Formula; Symmetry; Case; Method; Remark; Highest spin moment of any atom [μB]
Pb2NiB2O6; P21/c; -; r2SCAN; -; 1.670
Co4Al3C2; P4/mmm; -; PBE; -; 0.290
AgFePO4; P21/c; -; r2SCAN; -; 3.630
Mn2BiCl; P3m1; at 3 GPa; PBEsol+U; -; 4.314
VSe2; -; sheet; HSE06; doubtful; 1.394
Sr2TiVO6; P4/mmm; -; HSEsol; -; 1.038
Ca2MgMn2O7; I4/mmm; -; PBE+U; -; 2.910
MnNi2B2O6; Pnnm; -; r2SCAN; -; 4.540